First-principles data

- ordered BaZr0.5Ti0.5O3 [Fm-3m, cubic], -2% biaxial strain in the (001) plane: DFT-PBEsol energy relative to the unstrained cell 12.95 meV/atom, mean in-plane stress, positive in tension -8.007 GPa
- FePd [R-3m], -3% biaxial strain in the (0001) plane: MEAM (force field) energy relative to the unstrained cell 29.46 meV/atom, mean in-plane stress, positive in tension -12.46 GPa
- Nb3CN2 [Immm, orthorhombic]: PET-OMat-S (machine-learned potential) shear modulus (Hill average) 144.0 GPa, Young's modulus (Hill average) 368.2 GPa, Poisson's ratio (Hill average) 0.279, longitudinal speed of sound in a polycrystal 7.742 km/s, transverse speed of sound in a polycrystal 4.288 km/s, elastic Debye temperature 634.4 K
- ordered HfS0.25Se0.25Te1.5, 2D form, on the lattice of Mo4SSeTe6: r2SCAN+D3(BJ) density of states within about 0.2 eV of the Fermi level 0.388 states/eV per atom